a single Au adatom on monolayer WSe2 under 1.5% of biaxial tension by rev-vdW-DF2 (remark: the same calculation in r2SCAN+rVV10 missed its lab check on metal adatoms) => adsorption energy referenced to the isolated gas-phase atom (negative if bound) -0.873 eV